First-principles data

At the r2SCAN+rVV10//rev-vdW-DF2 level, NH2 adsorbed on Ru(0001) precovered with 1.3 dmbd per nm² (1.59 nm² cell, dmbd: 2,3-dimethylbutadiene) (remark: the same calculation in rev-vdW-DF2 missed its lab check on clean surfaces; the clean surface's cell may differ in width) shows a coverage-induced change in adsorption energy from the clean surface (positive if weaker) of 0.14 eV.